1. CoNi3Ge2Si2 (Pm), +2.25% biaxial strain in the (001) plane, other dimensions held: PBEsol average nearest-neighbor distance 2.315 angstrom, shortest center-to-vertex distance in the Ni coordination polyhedron 2.306 angstrom, longest Ni bond length in the first coordination shell 2.932 angstrom
2. ReCl<sub>6</sub> (R-3), uniaxial [0001] strain of -3%, laterally clamped: r²SCAN+rVV10 average nearest-neighbor distance 2.281 angstrom, shortest center-to-vertex distance in the Cl coordination polyhedron 2.281 angstrom, longest Cl bond length in the first coordination shell 2.281 angstrom
3. Bi<sub>2</sub>Se<sub>3</sub>, sheet: r²SCAN average nearest-neighbor distance 2.903 angstrom, vertical distance between the top and bottom atoms 6.995 angstrom, length of lattice vector a 4.156 angstrom, avg. 1NN shell distance (Se site) 2.974 angstrom
4. VNiSi (F-43m), cell parameters taken from TaNiSi: PBEsol average nearest-neighbor distance 2.429 angstrom, mean bond length between the V site and its 4 nearest neighbours 2.429 angstrom
5. Hf<sub>2</sub>ZrTi<sub>2</sub>N<sub>5</sub> (I4/mmm), (001)-plane biaxial strain: +1.5%, cell clamped out of plane: PBEsol average nearest-neighbor distance 2.169 angstrom, shortest center-to-vertex distance in the N coordination polyhedron 2.134 angstrom, longest N bond length in the first coordination shell 2.305 angstrom
6. ZrRh<sub>3</sub> (Pm-3m), cell parameters taken from VRh<sub>3</sub>: PBEsol average nearest-neighbor distance 2.655 angstrom, mean bond length between the Zr site and its 12 nearest neighbours 2.655 angstrom
7. HfZrO4 (I-4m2), +3% shear strain between [110] and [001]: r²SCAN average nearest-neighbor distance 2.065 angstrom, shortest center-to-vertex distance in the Hf coordination polyhedron 2.061 angstrom, longest Hf bond length in the first coordination shell 2.128 angstrom
8. Ga6P4SbAs (Cm), on the lattice of Al6P4SbAs: PBEsol average nearest-neighbor distance 2.395 angstrom, mean bond length between the Ga site and its 4 nearest neighbours 2.435 angstrom
9. FeCoSi<sub>4</sub> (R-3m), uniaxial [1-100] strain of +2.4%, laterally clamped: PBEsol average nearest-neighbor distance 2.328 angstrom, shortest center-to-vertex distance in the Fe coordination polyhedron 2.329 angstrom, longest Fe bond length in the first coordination shell 2.339 angstrom
10. GaAlO<sub>3</sub> (Cm), uniaxial [001] strain of +1.6%, laterally clamped: PBEsol average nearest-neighbor distance 1.835 angstrom, shortest center-to-vertex distance in the Ga coordination polyhedron 1.827 angstrom, longest Ga bond length in the first coordination shell 2.057 angstrom
11. VWN2 (Imm2), +2.4% uniaxial strain along [001], other dimensions held: PBE average nearest-neighbor distance 2.143 angstrom, shortest center-to-vertex distance in the V coordination polyhedron 2.149 angstrom, longest V bond length in the first coordination shell 2.153 angstrom
12. InAlNAs (R3m), on the lattice of InGaNAs: PBE average nearest-neighbor distance 2.286 angstrom, mean bond length between the Al site and its 3 nearest neighbours 2.187 angstrom
13. ordered Sc<sub>2</sub>Se<sub>1.5</sub>Te<sub>1.5</sub> (C2), [010]–[001] shear strain: +1.2%: PBEsol average nearest-neighbor distance 2.713 angstrom, shortest center-to-vertex distance in the Te coordination polyhedron 2.833 angstrom, longest Te bond length in the first coordination shell 2.941 angstrom
14. InAl<sub>3</sub>B<sub>4</sub>N<sub>8</sub> (Pmm2), cell parameters taken from GaAl<sub>3</sub>B<sub>4</sub>N<sub>8</sub>: PBE+D3(BJ) average nearest-neighbor distance 1.567 angstrom, mean bond length between the In site and its 3 nearest neighbours 1.869 angstrom
15. CdF<sub>2</sub>, sheet: PBE average nearest-neighbor distance 2.277 angstrom, vertical distance between the top and bottom atoms 2.002 angstrom, length of lattice vector a 3.542 angstrom, mean bond length between the F site and its 3 nearest neighbours 2.277 angstrom
16. HfVSe<sub>4</sub>, sheet: PBEsol average nearest-neighbor distance 2.540 angstrom, vertical distance between the top and bottom atoms 3.227 angstrom, length of lattice vector a 3.513 angstrom, b-axis lattice constant 6.104 angstrom, mean bond length between the Se site and its 3 nearest neighbours 2.574 angstrom
17. Hf<sub>5</sub>Al<sub>2</sub>C<sub>3</sub> (R-3m), (0001)-plane biaxial strain: +1.5%, cell clamped out of plane: PBE average nearest-neighbor distance 2.433 angstrom, shortest center-to-vertex distance in the Al coordination polyhedron 3.039 angstrom, longest Al bond length in the first coordination shell 3.336 angstrom
18. LiFeAsO<sub>4</sub> (Pnma), cell parameters taken from LiFePO<sub>4</sub>: PBEsol average nearest-neighbor distance 1.796 angstrom, mean bond length between the As site and its 4 nearest neighbours 1.721 angstrom
19. Zn3Ga (Immm), +2% biaxial strain in the (001) plane, other dimensions held: PBE average nearest-neighbor distance 2.662 angstrom, shortest center-to-vertex distance in the Ga coordination polyhedron 2.662 angstrom, longest Ga bond length in the first coordination shell 2.967 angstrom
20. CuO (Cmce), (001)-plane biaxial strain: +2.4%, cell clamped out of plane: r²SCAN+rVV10 average nearest-neighbor distance 1.962 angstrom, shortest center-to-vertex distance in the O coordination polyhedron 1.962 angstrom, longest O bond length in the first coordination shell 2.004 angstrom
21. Y<sub>2</sub>Sc<sub>2</sub>GaN<sub>5</sub> (R3m), (0001)-plane biaxial strain: -3%, cell clamped out of plane: PBEsol average nearest-neighbor distance 2.220 angstrom, shortest center-to-vertex distance in the N coordination polyhedron 2.149 angstrom, longest N bond length in the first coordination shell 2.334 angstrom
22. thiospinel CuIr2S4 (Fd-3m), -4.5% biaxial strain in the (001) plane, other dimensions held: PBE average nearest-neighbor distance 2.251 angstrom, shortest center-to-vertex distance in the S coordination polyhedron 2.219 angstrom, longest S bond length in the first coordination shell 2.344 angstrom
23. Ni3GeSi (Cmcm), +4.5% shear strain between [001] and [100]: PBEsol average nearest-neighbor distance 2.300 angstrom, shortest center-to-vertex distance in the Ni coordination polyhedron 2.281 angstrom, longest Ni bond length in the first coordination shell 2.658 angstrom
24. TaWMo<sub>2</sub>P<sub>4</sub> (Cm), (100)-plane biaxial strain: +2%, cell clamped out of plane: PBE average nearest-neighbor distance 2.487 angstrom, shortest center-to-vertex distance in the Mo coordination polyhedron 2.482 angstrom, longest Mo bond length in the first coordination shell 2.569 angstrom